Relaxed structures from a DFT study of Cd on In's site at the In core of the 90° Shockley partial in InP (F-43m)

They can include metastable forms and reference structures, such as a clean host or a free molecule. Learned potentials proposed many of the starting structures, and made any amorphous part.

The defect in the dipole's cell (CdIn287P288, charge -1), relaxed in r2SCAN:
576
Lattice="20.4103 -20.5032 0.021 22.9027 20.5032 -0.0398 0 0 16.707" pbc="T T T"
P 21.239 -17.525 0.042
In 23.628 -16.66 0.037
P 16.281 -14.102 0.034
P 23.516 -14.102 0.018
In 18.697 -13.25 0.027
P 11.416 -10.682 0.038
P 18.674 -10.686 0.014
In 13.84 -9.818 0.014
In 21.086 -9.83 0.005
In 8.97 -6.364 0.028
P 37.673 -3.886 0.019
P 8.895 -3.793 0.032
In 3.982 -2.988 0.035
P 39.748 -0.442 -0.001
P 36.884 2.929 0.024
P 7.95 2.984 -0.009
In 39.29 3.835 0.012
P 31.884 6.348 0.03
P 24.594 6.42 -0.02
In 34.312 7.229 0.014
In 27.021 7.262 -0.012
P 19.833 9.838 -0.009
P 27.056 9.827 -0.006
In 15.045 10.659 0.009
In 22.233 10.693 -0.012
In 29.479 10.682 0.011
P 22.187 13.247 -0.005
P 29.457 13.252 -0.002
In 17.381 14.076 -0.002
In 24.591 14.099 -0.007
P 24.476 16.654 -0.006
In 19.628 17.51 -0.002
P 3.597 -0.446 0.112
In 1.17 0.427 0.06
In 8.328 0.426 0.062
In 31.888 3.76 0.075
P 15.001 13.198 0.057
In 33.122 -3.052 0.188
P 33.821 -0.642 0.714
P 35.975 -0.521 1.935
In 11.573 0.656 1.942
In 12.667 -6.341 2.049
P 27.206 -3.867 2.043
P 12.744 -3.757 1.967
In 29.606 -3.038 2.043
P 29.976 -0.498 1.95
P 22.925 -0.431 2.029
In 25.376 0.441 1.953
P 25.699 2.989 2.034
In 28.166 3.808 2.039
In 9.062 7.304 2.032
P 17.633 -17.517 2.132
In 20.035 -16.66 2.128
P 19.917 -14.103 2.112
P 27.089 -14.055 2.074
In 15.024 -13.288 2.123
In 22.317 -13.247 2.104
P 15.034 -10.701 2.109
P 22.284 -10.69 2.09
P 29.451 -10.665 2.067
In 31.864 -9.878 2.07
In 10.212 -9.786 2.129
In 17.459 -9.84 2.103
In 24.68 -9.823 2.084
P 17.514 -7.27 2.099
P 24.712 -7.27 2.071
P 31.85 -7.349 2.064
P 10.225 -7.195 2.119
In 19.939 -6.413 2.083
In 27.112 -6.42 2.063
P 20.087 -3.851 2.077
P 5.246 -3.819 2.132
In 15.253 -2.963 2.056
In 22.513 -2.972 2.054
In 36.508 -3.011 2.118
P 15.716 -0.447 2.086
In 18.15 0.412 2.066
In 40.873 0.432 2.103
P 4.413 2.974 2.098
P 18.458 2.971 2.05
P 11.39 3.148 2.061
In 35.563 3.676 2.116
In 6.764 3.906 2.056
In 20.865 3.85 2.053
In 13.806 3.956 2.08
P 35.508 6.293 2.091
P 20.988 6.409 2.068
P 28.24 6.381 2.066
P 13.828 6.485 2.077
In 30.679 7.221 2.122
In 16.24 7.277 2.074
In 23.396 7.276 2.069
P 16.241 9.818 2.093
P 23.433 9.836 2.079
P 30.702 9.808 2.098
In 18.631 10.685 2.081
In 25.847 10.693 2.082
P 18.578 13.233 2.089
P 25.819 13.255 2.085
In 20.968 14.095 2.083
In 28.235 14.12 2.09
P 20.843 16.644 2.082
In 23.229 17.508 2.076
P 22.882 20.055 2.084
In 34.227 -6.488 2.188
In 7.664 -2.92 2.155
In 4.846 0.433 2.162
P 33.035 2.859 2.211
P 34.164 -3.963 2.31
P 7.324 -0.367 2.263
In 32.326 0.367 2.491
P 12.35 -0.489 4.036
In 28.805 0.423 3.998
P 30.637 -4.067 4.112
P 23.671 -3.851 4.141
In 11.608 -2.975 4.124
In 26.077 -2.987 4.128
P 26.415 -0.441 4.098
In 21.741 0.437 4.127
In 37.209 0.393 4.053
P 14.926 3.003 4.146
P 22.061 2.987 4.133
In 24.491 3.85 4.124
In 17.327 3.853 4.15
P 24.606 6.413 4.147
P 10.252 6.525 4.134
P 21.24 -17.527 4.214
In 23.632 -16.665 4.207
P 16.284 -14.11 4.205
P 23.511 -14.111 4.192
In 18.698 -13.257 4.198
In 25.899 -13.248 4.181
P 11.418 -10.696 4.208
P 18.678 -10.695 4.185
P 25.854 -10.699 4.17
In 28.248 -9.861 4.159
In 13.832 -9.794 4.19
In 21.087 -9.838 4.178
P 21.134 -7.279 4.165
P 28.244 -7.325 4.152
P 13.86 -7.205 4.169
In 30.659 -6.582 4.154
In 16.308 -6.384 4.182
In 23.538 -6.406 4.157
In 9.023 -6.272 4.214
P 37.696 -3.868 4.205
P 16.422 -3.817 4.179
P 9.049 -3.66 4.225
In 3.948 -2.993 4.208
In 18.888 -2.977 4.158
P 3.582 -0.446 4.195
P 19.292 -0.434 4.175
P 39.695 -0.436 4.175
In 1.162 0.425 4.191
In 14.736 0.453 4.22
P 29.351 2.941 4.153
P 36.874 2.955 4.196
P 7.87 3.111 4.175
In 39.291 3.827 4.175
In 10.231 4.003 4.197
P 31.877 6.335 4.229
P 17.404 6.406 4.163
In 34.312 7.212 4.179
In 12.655 7.319 4.166
In 19.802 7.269 4.157
In 27.032 7.267 4.151
P 12.644 9.849 4.158
P 19.822 9.822 4.167
P 27.075 9.838 4.164
In 15.054 10.645 4.188
In 22.222 10.685 4.167
In 29.499 10.712 4.18
P 15.025 13.176 4.229
P 22.174 13.24 4.172
P 29.504 13.297 4.174
In 17.389 14.09 4.182
In 24.577 14.093 4.17
P 24.45 16.647 4.169
In 19.649 17.528 4.172
In 31.863 3.745 4.294
In 32.936 -3.116 4.394
In 8.372 0.6 4.429
P 32.241 -0.628 4.977
In 10.831 0.606 5.757
P 30.181 -0.644 5.873
P 24.702 -7.278 6.247
In 27.104 -6.444 6.241
P 20.094 -3.855 6.233
P 27.18 -3.894 6.223
In 29.582 -3.132 6.185
In 22.517 -2.978 6.23
P 36.158 -0.455 6.203
P 22.909 -0.436 6.212
In 25.322 0.458 6.205
P 18.482 2.979 6.239
P 25.677 3.001 6.223
P 11.437 3.056 6.207
In 20.89 3.847 6.228
In 28.128 3.846 6.214
In 13.821 3.898 6.246
P 13.836 6.442 6.233
P 20.994 6.408 6.241
P 28.229 6.408 6.248
In 9.055 7.306 6.237
In 23.403 7.268 6.237
P 17.619 -17.519 6.31
In 20.026 -16.669 6.302
P 19.909 -14.109 6.289
P 27.081 -14.061 6.286
In 22.312 -13.256 6.281
In 15.07 -13.244 6.294
P 15.052 -10.672 6.274
P 22.278 -10.697 6.268
P 29.447 -10.66 6.255
In 31.854 -9.855 6.271
In 10.217 -9.792 6.296
In 17.477 -9.832 6.272
In 24.673 -9.83 6.256
P 17.527 -7.269 6.254
P 31.843 -7.325 6.269
P 10.23 -7.2 6.297
In 34.237 -6.496 6.33
In 19.948 -6.413 6.251
In 12.67 -6.331 6.283
P 5.206 -3.855 6.288
P 12.742 -3.741 6.296
In 36.498 -2.995 6.283
In 7.61 -2.936 6.297
In 15.247 -2.929 6.29
P 7.01 -0.44 6.344
In 4.638 0.422 6.33
In 18.119 0.433 6.286
In 40.89 0.431 6.251
P 4.381 2.978 6.288
In 35.65 3.82 6.3
In 6.742 3.895 6.29
P 35.555 6.391 6.275
In 30.669 7.245 6.296
In 16.235 7.272 6.257
P 16.241 9.815 6.277
P 23.431 9.827 6.25
P 30.699 9.824 6.274
In 18.632 10.681 6.257
In 25.844 10.675 6.252
P 18.584 13.229 6.266
P 25.803 13.236 6.255
In 20.971 14.102 6.262
In 28.216 14.093 6.257
P 20.846 16.653 6.264
In 23.233 17.519 6.262
P 22.923 20.071 6.26
P 34.18 -3.967 6.415
P 15.658 -0.387 6.411
P 33.219 2.934 6.383
In 33.783 0.427 6.727
P 10.559 -0.455 8.085
In 29.13 0.424 8.111
P 26.622 -0.43 8.205
P 25.865 -10.656 8.349
In 28.264 -9.811 8.339
P 21.135 -7.271 8.343
P 28.283 -7.268 8.335
P 13.895 -7.248 8.345
In 16.334 -6.414 8.347
In 23.542 -6.4 8.336
In 30.685 -6.44 8.346
P 16.483 -3.857 8.33
P 30.736 -3.895 8.314
P 23.686 -3.839 8.318
In 18.926 -2.994 8.33
In 26.095 -2.957 8.305
In 11.271 -2.928 8.285
P 19.365 -0.46 8.31
In 21.765 0.444 8.299
In 37.32 0.366 8.317
P 7.936 2.982 8.345
P 22.069 2.993 8.32
P 29.393 2.969 8.274
P 15.008 3.115 8.333
In 10.286 3.914 8.303
In 17.384 3.915 8.333
In 24.491 3.865 8.315
P 24.597 6.42 8.332
P 10.255 6.456 8.305
P 17.442 6.455 8.341
In 12.654 7.277 8.32
In 19.834 7.299 8.333
In 27.022 7.258 8.341
P 12.649 9.811 8.322
P 19.838 9.847 8.345
P 27.052 9.821 8.347
In 22.238 10.698 8.341
P 22.186 13.25 8.349
In 24.589 14.099 8.347
P 24.468 16.654 8.347
P 21.227 -17.528 8.397
In 23.613 -16.66 8.393
P 16.282 -14.105 8.389
P 23.511 -14.102 8.373
In 18.699 -13.256 8.38
In 25.888 -13.202 8.36
P 11.416 -10.685 8.392
P 18.677 -10.692 8.364
In 13.841 -9.822 8.37
In 21.088 -9.833 8.357
In 8.95 -6.386 8.386
P 37.674 -3.885 8.373
P 8.855 -3.827 8.39
In 3.972 -2.99 8.39
P 39.755 -0.44 8.354
In 1.161 0.424 8.415
In 8.176 0.408 8.431
P 36.884 2.928 8.378
In 31.887 3.76 8.428
In 39.291 3.832 8.367
P 31.883 6.347 8.383
In 34.312 7.227 8.368
In 15.044 10.659 8.364
In 29.474 10.67 8.364
P 15.001 13.199 8.41
P 29.441 13.235 8.352
In 17.381 14.077 8.351
In 19.63 17.511 8.352
In 33.122 -3.05 8.541
P 3.585 -0.447 8.466
In 14.536 0.605 8.526
P 33.823 -0.641 9.069
In 12.062 0.609 9.827
P 12.758 -3.73 10.297
P 29.97 -0.495 10.304
P 35.979 -0.52 10.289
In 25.397 0.444 10.301
P 27.086 -14.061 10.43
P 22.283 -10.689 10.446
P 29.448 -10.664 10.419
In 31.859 -9.872 10.421
In 24.679 -9.821 10.44
P 17.52 -7.282 10.441
P 24.71 -7.267 10.427
P 31.848 -7.344 10.416
In 19.943 -6.418 10.433
In 27.109 -6.415 10.419
In 12.673 -6.314 10.398
P 20.098 -3.857 10.423
P 27.203 -3.862 10.398
In 22.521 -2.97 10.404
In 29.604 -3.036 10.398
In 15.285 -2.942 10.396
P 15.919 -0.454 10.401
P 22.954 -0.431 10.369
In 18.286 0.429 10.42
P 18.509 2.985 10.416
P 25.706 2.992 10.39
P 11.432 3.05 10.379
In 28.172 3.81 10.394
In 6.753 3.897 10.406
In 20.903 3.863 10.415
In 13.791 3.963 10.391
P 35.507 6.291 10.445
P 21.003 6.42 10.423
P 28.243 6.383 10.421
P 13.844 6.492 10.421
In 9.059 7.304 10.38
In 16.25 7.286 10.429
In 23.407 7.283 10.424
P 16.246 9.826 10.446
P 23.436 9.84 10.433
In 18.635 10.69 10.436
In 25.849 10.693 10.436
P 18.58 13.238 10.443
P 25.815 13.254 10.439
In 20.97 14.098 10.438
In 28.231 14.115 10.446
P 20.844 16.647 10.438
In 23.23 17.51 10.434
P 17.632 -17.518 10.489
In 20.034 -16.661 10.487
P 19.916 -14.104 10.469
In 15.024 -13.291 10.477
In 22.316 -13.247 10.461
P 15.035 -10.705 10.464
In 10.216 -9.781 10.482
In 17.462 -9.849 10.453
P 10.234 -7.191 10.469
In 34.226 -6.486 10.541
P 5.234 -3.827 10.487
In 36.509 -3.01 10.472
In 7.653 -2.931 10.518
In 4.811 0.429 10.534
In 40.879 0.431 10.462
P 4.399 2.972 10.453
In 35.562 3.675 10.47
In 30.682 7.224 10.476
P 30.705 9.81 10.452
P 22.891 20.058 10.451
P 33.033 2.859 10.565
P 34.164 -3.961 10.663
P 7.265 -0.389 10.655
In 32.323 0.367 10.842
P 12.348 -0.422 12.206
In 28.805 0.425 12.357
In 37.21 0.395 12.407
P 23.512 -14.111 12.549
In 25.901 -13.248 12.534
P 18.677 -10.694 12.541
P 25.854 -10.698 12.525
In 28.248 -9.861 12.512
In 13.831 -9.788 12.541
In 21.086 -9.836 12.533
P 21.132 -7.276 12.522
P 28.243 -7.324 12.506
P 13.861 -7.199 12.516
In 30.658 -6.582 12.509
In 16.315 -6.399 12.522
In 23.536 -6.402 12.512
P 30.636 -4.066 12.465
P 16.442 -3.84 12.508
P 23.669 -3.846 12.498
In 18.902 -2.983 12.505
In 26.076 -2.982 12.485
In 11.649 -2.888 12.452
P 19.399 -0.454 12.52
P 26.413 -0.436 12.459
P 39.696 -0.435 12.531
In 14.75 0.405 12.468
In 21.815 0.44 12.486
P 29.352 2.942 12.51
P 14.93 2.979 12.453
P 22.079 2.993 12.5
P 7.885 3.095 12.513
In 17.319 3.844 12.495
In 39.291 3.827 12.531
In 24.505 3.856 12.485
In 10.255 3.975 12.456
P 17.41 6.401 12.513
P 24.614 6.419 12.504
P 10.257 6.507 12.467
In 34.312 7.214 12.533
In 12.653 7.325 12.497
In 19.805 7.269 12.51
In 27.039 7.272 12.506
P 19.825 9.823 12.521
P 27.081 9.843 12.518
P 12.643 9.854 12.505
In 15.054 10.648 12.539
In 22.223 10.687 12.521
In 29.505 10.719 12.532
P 22.176 13.241 12.527
P 29.515 13.304 12.525
In 17.39 14.091 12.536
In 24.579 14.094 12.525
P 24.452 16.648 12.526
In 19.65 17.529 12.528
P 21.242 -17.527 12.574
In 23.634 -16.666 12.567
P 16.284 -14.11 12.561
In 18.697 -13.256 12.554
P 11.419 -10.694 12.563
In 9.035 -6.257 12.56
P 37.697 -3.867 12.559
P 9.081 -3.647 12.567
In 3.951 -2.995 12.566
P 3.594 -0.447 12.591
In 1.171 0.425 12.565
P 36.874 2.956 12.551
In 31.864 3.747 12.649
P 31.878 6.337 12.585
P 15.025 13.178 12.582
In 32.936 -3.116 12.747
In 8.381 0.584 12.777
P 32.24 -0.628 13.33
In 10.904 0.659 13.98
P 30.182 -0.643 14.23
In 29.582 -3.132 14.54
P 11.434 3.096 14.523
In 13.816 3.916 14.521
P 19.909 -14.107 14.646
P 27.091 -14.064 14.636
In 22.312 -13.253 14.636
In 15.069 -13.241 14.647
P 15.051 -10.668 14.626
P 22.277 -10.694 14.624
P 29.451 -10.668 14.604
In 31.857 -9.858 14.623
In 10.219 -9.785 14.65
In 17.475 -9.827 14.628
In 24.673 -9.828 14.609
P 17.523 -7.265 14.61
P 24.701 -7.276 14.602
P 31.844 -7.327 14.622
P 10.236 -7.192 14.645
In 19.945 -6.411 14.608
In 27.104 -6.443 14.596
In 12.672 -6.314 14.626
P 20.092 -3.853 14.594
P 27.18 -3.893 14.578
P 5.223 -3.85 14.642
P 12.751 -3.724 14.63
In 15.268 -2.965 14.618
In 22.515 -2.976 14.589
In 36.497 -2.996 14.637
In 7.636 -2.948 14.634
P 15.747 -0.458 14.6
P 36.156 -0.455 14.555
P 22.918 -0.435 14.599
In 18.176 0.409 14.577
In 40.888 0.433 14.608
In 25.328 0.46 14.576
P 4.403 2.978 14.642
P 18.462 2.969 14.594
P 25.681 3.003 14.586
In 20.872 3.845 14.584
In 28.131 3.849 14.572
In 6.766 3.892 14.625
P 20.992 6.405 14.595
P 28.231 6.411 14.604
P 35.555 6.393 14.629
P 13.837 6.458 14.565
In 9.067 7.296 14.571
In 16.236 7.277 14.598
In 23.401 7.268 14.591
P 16.242 9.819 14.627
P 23.432 9.827 14.605
P 30.702 9.829 14.628
In 18.633 10.682 14.609
In 25.846 10.678 14.606
P 18.585 13.229 14.62
P 25.811 13.239 14.609
In 20.972 14.102 14.617
In 28.225 14.097 14.608
P 20.848 16.653 14.619
In 23.235 17.518 14.618
P 22.919 20.07 14.622
P 17.621 -17.518 14.665
In 20.028 -16.666 14.66
In 34.237 -6.497 14.684
P 7.084 -0.444 14.741
In 4.693 0.425 14.709
P 33.219 2.934 14.737
In 35.65 3.822 14.653
In 30.67 7.249 14.652
P 34.179 -3.967 14.768
In 33.782 0.427 15.08
P 10.858 -0.359 16.471
In 29.129 0.423 16.469
P 26.622 -0.432 16.573
P 29.395 2.968 16.631
In 10.279 3.938 16.611
In 25.893 -13.202 16.706
P 25.868 -10.657 16.699
In 28.269 -9.818 16.689
P 21.131 -7.268 16.701
P 28.286 -7.273 16.686
P 13.89 -7.242 16.693
In 16.33 -6.41 16.706
In 23.54 -6.4 16.692
In 30.687 -6.444 16.7
P 16.472 -3.851 16.696
P 30.737 -3.898 16.668
P 23.683 -3.84 16.677
In 18.917 -2.991 16.687
In 26.094 -2.959 16.661
In 11.324 -2.91 16.652
P 19.316 -0.451 16.684
In 21.729 0.441 16.67
In 37.315 0.366 16.67
Cd 15.013 0.679 16.679
P 22.053 2.989 16.675
P 14.9 3.153 16.668
In 17.318 3.899 16.675
In 24.479 3.864 16.67
P 17.423 6.441 16.688
P 10.261 6.471 16.658
In 12.666 7.273 16.664
In 19.82 7.288 16.685
P 12.653 9.807 16.675
